Simulation summary

GeSiCSn in #25
functional: r2SCAN
mean density of states in a window of roughly ±0.2 eV centred on EF: 0.241 states/eV per atom
Fermi-surface average of vF: 8.861 10⁵ m/s